[PBEsol] Sc2CoGa (P4/mmm), Al substituting for Co, 1 in 8: energy of substitution = -0.09 eV
[HSE06] YNi3Si2 (P6/mmm) (remark: doubtful: the cells may be in different spin or electronic states, so their differences needn't come from the stated change): DOS within ~0.4 eV of EF = 0.480 states/eV per atom